Simulation summary

Task: estimate the rev-vdW-DF2 result for SbSiSe3 (#148).
Answer: calculated least direct gap 0.34 eV

Q: What does DFT-HSE06 give for La2SnI2 (#164)?
A: The calculated least direct gap is 0.73 eV.

Q: What does r²SCAN+U give for Na2Cr2TiO6 (Cm)?
A: The calculated least direct gap is 3.00 eV.

Q: What does DFT-HSE06 give for Rb2KTlF6 (#225)?
A: The calculated least direct gap is 6.00 eV, the density is 4.30 g/cm³ and the energy above competing phases is 27 meV/atom.

Q: What does DFT-HSE06 give for Cs2KFeF6 (Fm-3m)?
A: The calculated least direct gap is 6.39 eV.

Task: estimate the DFT-HSE06 result for Ba4NI4F (#50).
Answer: calculated least direct gap 2.50 eV

Task: estimate the HSE06+D3 result for Cs2LaBiTe4 (#166).
Answer: calculated least direct gap 1.72 eV and density 5.92 g/cm³

Q: What does DFT-HSE06 give for calcite (CaCO3)?
A: The calculated least direct gap is 7.24 eV.